We ran DFT-HSE06 on GaSi$_{3}$P [Cc] and found that its computed E$_{gap}$ is 1.24 eV. When NaCo2InSe4 [P-3m1] is calculated with r2SCAN+rVV10, the largest atom-resolved magnetic moment is 2.30 Bohr magnetons, the magnetic polarization J is 0.00 T and the FM stabilisation energy against the most favourable competing order is -119 meV per magnetic atom. When TiCr$_{2}$ [R-3m] is calculated with DFT-r2SCAN, the magnetization M is 0.00 μB/atom. We ran r2SCAN+rVV10 on RbNi$_{4}$S$_{4}$ [Cmmm] (remark: the magnetic order is undecided) and found that its largest atom-resolved magnetic moment is 1.07 Bohr magnetons, its magnetic polarization J is 0.00 T, its unsigned degree of spin polarisation at E$_{F}$ is 0.0 % and its FM stabilisation energy against the most favourable competing order is -3 meV per magnetic atom.